compound	case	method	remark	net W atom uptake per ALD cycle at 100 °C [atoms/nm²]
thermal atomic layer deposition of W on W(110) using W(C<sub>6</sub>H<sub>6</sub>)<sub>2</sub>, O<sub>2</sub> and CH<sub>3</sub>OH, pulsed in that order	doses: 10 Pa for 2 s then 100 Pa for 10 s then 100 Pa for 10 s, with 5 s purges	a mean-field microkinetic model on optB88-vdW//rev-vdW-DF2 (worse than guessing on published processes)	this model missed its lab check; the model has no sink for the precursor's carbon, so any that stays limits growth; saturation is unsure, as dense layers rebuild the surface; no growth of W, with solid W17O47 favoured; that may be false, as this functional puts deposition too far uphill; the lack of growth may be false, as a ligand can't leave in the model	0.00